Computed values

anatase TiO₂ (space group I4₁/amd), vanadium at the Ti position, charge 0, spin 1/2, about Cs symmetry, nucleus: Ti with 6 O at 1.90 to 1.99 Å, 3.01 Å from the atom with the most spin, mean of 2 alike / PBEsol on HSE06 geometries (remark: not checked against measurements) / ⁴⁷Ti quadrupolar coupling constant 5.57 MHz
wurtzite AlN, Ca_Al-Ti_Al, charge -1, spin 1/2, about Cs symmetry, nucleus: Ti with 4 N at 1.90 to 2.05 Å, part of the defect and with the most spin / DD-PBE0 on HSE06 geometries (remark: not checked against measurements) / ⁴⁷Ti quadrupolar coupling constant 27.4 MHz
tetragonal SrTiO₃, Co_Ti center, charge -1, spin 2, about C1 symmetry, nucleus: Ti with 6 O at 1.87 to 2.04 Å, 3.88 Å from the atom with the most spin / PBEsol on HSE06 geometries (remark: not checked against measurements; the ground state is unsure; some of the distortion may be the host's own) / ⁴⁷Ti quadrupolar coupling constant -12.9 MHz
ferroelectric orthorhombic HfO₂, Ti_Hf-Zr_Hf, charge +1, spin 1/2, about C1 symmetry, nucleus: Ti with 7 O at 1.88 to 2.27 Å, part of the defect, 2.15 Å from the atom with the most spin / HSE06 (remark: not checked against measurements; a lower, rearranged state exists; the electron may be partly the host's own) / ⁴⁷Ti quadrupolar coupling constant 30.7 MHz / η 0.89
4H-SiC (space group P63mc), Si on C's site next to Ti on Si's site, 4H polytype, charge +1, spin 1/2, on the quasi-cubic site of C and the quasi-cubic site of Si, about C3v symmetry, nucleus: Ti with 4 C at 1.97 to 2.16 Å and 4 Si at 2.49 to 2.57 Å, part of the defect, 2.49 Å from the atom with the most spin / PBEsol on HSE06 geometries (remark: not checked against measurements) / ⁴⁷Ti quadrupolar coupling constant 25.5 MHz